Simulation summary

Task: estimate the DFT-PBEsol result for ordered Mg0.875Hg0.125O (Cmmm, orthorhombic).
Answer: hole effective mass (harmonic mean over directions) 1.399 m0, Voigt–Reuss–Hill shear modulus 93.24 GPa, Young's modulus (Voigt–Reuss–Hill average) 232.7 GPa, ν_VRH 0.248 and longitudinal sound velocity v_l (polycrystalline) 7.374 km/s

Task: estimate the PBEsol+D3 result for ordered Cs0.5Rb0.5HBr2 (I422, tetragonal) (remark: doubtful).
Answer: hole effective mass (harmonic mean over directions) 1.057 m0

Task: estimate the LDA+U result for CdZn3Se3Te (Pmm2).
Answer: hole effective mass (harmonic mean over directions) 0.181 m0

Task: estimate the r2SCAN+SOC result for RbLi2F3 (Immm, orthorhombic) (remark: doubtful).
Answer: hole effective mass (harmonic mean over directions) 2.310 m0

Q: What does DFT-HSE06 give for Na2LaBiS4 (P2/m, monoclinic)?
A: The hole effective mass (harmonic mean over directions) is 0.542 m0.

Task: estimate the MS2 result for PbBe3TeSSe2 (Cm, monoclinic) (remark: doubtful).
Answer: hole effective mass (harmonic mean over directions) 0.606 m0

Task: estimate the TASK result for Li2AuH5 (I4mm, tetragonal).
Answer: hole effective mass (harmonic mean over directions) 0.508 m0

Task: estimate the DFT-r2SCAN result for Mg2ZrS2O2 (Cm, monoclinic).
Answer: hole effective mass (harmonic mean over directions) 0.711 m0, frequency of the highest optical mode at Γ in the computed cell 592.8 1/cm and excess enthalpy over a mechanical mixture of C2/m Mg2ZrO4 and C2/m Mg2ZrS4 86.91 meV per atom